* MnVSn2Se8 (P-1): r2SCAN+rVV10 (remark: not the ground state) polycrystalline Poisson's ratio ν (Hill average) 0.302
* CoPd2 (Immm): r²SCAN polycrystalline Poisson's ratio ν (Hill average) 0.347, aggregate compressional wave velocity V_P 4.843 km/s, transverse sound velocity v_t of the polycrystalline aggregate 2.341 km/s, Debye temperature from elastic constants 325.7 K
* ordered Hf0.25Ti0.75Au (Fmm2): r²SCAN polycrystalline Poisson's ratio ν (Hill average) 0.342, aggregate compressional wave velocity V_P 4.027 km/s, transverse sound velocity v_t of the polycrystalline aggregate 1.975 km/s, Debye temperature from elastic constants 254.3 K
* SrPdP (P213): PBEsol polycrystalline Poisson's ratio ν (Hill average) 0.341, aggregate compressional wave velocity V_P 4.562 km/s, transverse sound velocity v_t of the polycrystalline aggregate 2.243 km/s, Debye temperature from elastic constants 269.8 K
* Y6In2N (Fm-3m): PBEsol polycrystalline Poisson's ratio ν (Hill average) 0.225, aggregate compressional wave velocity V_P 4.626 km/s, transverse sound velocity v_t of the polycrystalline aggregate 2.757 km/s, Debye temperature from elastic constants 312.9 K
* Co11Pb5 (Pm-3m): PBEsol polycrystalline Poisson's ratio ν (Hill average) 0.410, aggregate compressional wave velocity V_P 3.696 km/s, transverse sound velocity v_t of the polycrystalline aggregate 1.446 km/s, Debye temperature from elastic constants 201.3 K
* Ba2LaFeO6 (Fm-3m): PBEsol (remark: not the ground state) polycrystalline Poisson's ratio ν (Hill average) 0.327, aggregate compressional wave velocity V_P 5.680 km/s, transverse sound velocity v_t of the polycrystalline aggregate 2.881 km/s, Debye temperature from elastic constants 394.7 K
* NaSr2O6At (Fm-3m): PET-MAD-S 1.6+D3(BJ) (machine-learned potential) polycrystalline Poisson's ratio ν (Hill average) 0.211, aggregate compressional wave velocity V_P 5.539 km/s, transverse sound velocity v_t of the polycrystalline aggregate 3.354 km/s, Debye temperature from elastic constants 457.0 K
* Co2Pd2Ni5 (C2/m): PBEsol polycrystalline Poisson's ratio ν (Hill average) 0.307, aggregate compressional wave velocity V_P 5.904 km/s, transverse sound velocity v_t of the polycrystalline aggregate 3.116 km/s, Debye temperature from elastic constants 460.3 K
* Ca4Ru4BC3 (I4mm): PBEsol (remark: doubtful) polycrystalline Poisson's ratio ν (Hill average) 0.216
* MnFe3Te4 (P-43m): MACE-MPA-0 (machine-learned potential) (remark: not the ground state) polycrystalline Poisson's ratio ν (Hill average) 0.047, aggregate compressional wave velocity V_P 2.216 km/s, transverse sound velocity v_t of the polycrystalline aggregate 1.528 km/s, Debye temperature from elastic constants 170.2 K
* Pb2CrReO6 (Fm-3m): MACE-MPA-0 (machine-learned potential) polycrystalline Poisson's ratio ν (Hill average) 0.322, aggregate compressional wave velocity V_P 4.637 km/s, transverse sound velocity v_t of the polycrystalline aggregate 2.378 km/s, Debye temperature from elastic constants 337.9 K